Task: estimate the r²SCAN result for monoclinic Cu3In2GaSe6 [C2, #5].
Answer: elastic constant (C46) 0.0 GPa

Q: What does r²SCAN give for NbCoRhGa [F-43m]?
A: The elastic constant (C11) is 260 GPa, the elastic constant (C12) is 183 GPa and the elastic constant (C44) is 117 GPa.